The (100) surface of Zn4Se2TeS in I-42m (8.5 Å film) was studied in WC, where its conduction band minimum below the vacuum level equals 3.96 eV.
trigonal CdO2Zn(11-20) surface in No. 156 (6.9 Å thin film) was studied in DFT-PBE, where its specific surface energy equals 0.63 J m-2.
Within PET-OMAD-S (machine-learned potential), rhombohedral CGeSiSn(11-20) surface in No. 160 (7.4 Å thin film) is found to have a specific surface energy of 1.19 J m-2.
trigonal As2Ga3Sb in No. 156 was studied in DFT-r2SCAN, where its lattice parameter along the a axis equals 4.125 Å and its cell length c equals 10.10 Å.
ZrP2S6 in P42/m was studied in DFT-r2SCAN, where its volume equals 24.5 Å³/atom.
Within DFT-r2SCAN, tetragonal hafnia(100) surface in No. 137 (10.8 Å thin film) is found to have an ionization potential (IP) of 6.19 eV.
Within mBJ, triclinic GeMg4N8Si3 in No. 1 is found to have a calculated E_gap of 4.83 eV.
trigonal MgO2Zn(11-20) surface in No. 156 (6.6 Å thin film) was studied in rigid-ion Morse (force field), where its specific surface energy equals 1.27 J m-2.
Ge-site Hf (Hf_Ge) in cubic germanium(IV) nitride in No. 220 (1 in every 12 substituted) was studied in DFT (LDA) (remark: doubtful: it includes the strain energy of another functional's geometry), where its substitution energy equals -2.77 eV.
monoclinic Al4O8Si(001) surface in No. 12 (7.4 Å thin film) was studied in DFT (LDA) (remark: doubtful: it includes the strain energy of another functional's geometry), where its specific surface energy equals 2.27 J m-2.
tetragonal Cs2HgI6Pd in No. 139 was studied in DFT-PBE, where its lattice parameter along the a axis equals 8.674 Å, its cell length c equals 11.93 Å, its mass per unit volume equals 4.936 g/cm^3, its ⟨d_NN⟩ equals 3.001 Å and its average distance between Cs and its 12 nearest neighbours equals 4.313 Å.
Nb-site Ti (Ti_Nb) in rhombohedral CNNbTa in No. 160 (1 in every 7 substituted) was studied in DFT-PBE, where its substitution energy equals -1.15 eV.